CsNd2Ag3Te5 [Cmcm], (130) surface by r²SCAN+rVV10 => surface energy 0.4 J/m²
Fe5SiB2(105) surface [I4/mcm] by r2SCAN meta-GGA => surface energy 2.5 J/m²
CaHoGaO4 [Pnma], (301) surface by r2SCAN meta-GGA => surface energy 1.2 J/m²
CsKSnBi [Pbcm], (230) surface by r²SCAN+rVV10 => surface energy 0.3 J/m²
lead oxymolybdate(310) surface [C2/m] by r2SCAN meta-GGA => surface energy 0.3 J/m²
oxalonitrile(001) surface [Pbca] by r2SCAN meta-GGA => surface energy 0.0 J/m²
YGaN2(110) surface [Pna2_1] by r2SCAN meta-GGA => surface energy 1.4 J/m²
Ni5CuSi3 [P63/mcm], (10-12) surface, no spin by r2SCAN meta-GGA => surface energy 1.9 J/m²
Zr27PTe26(10-11) surface [P-6m2] by r2SCAN meta-GGA => surface energy 1.1 J/m²
Pb5Cu10Hg3Zn2S20(11-4) surface [C2] by r2SCAN meta-GGA => surface energy 0.3 J/m²
Co6Si2B(20-21) surface [P-62m] by r2SCAN meta-GGA => surface energy 2.4 J/m²
Ca8Mg8(AsO4)7(PO4)F8(201) surface [C2] by r2SCAN meta-GGA (remark: perhaps lowered by a distortion) => surface energy 0.8 J/m²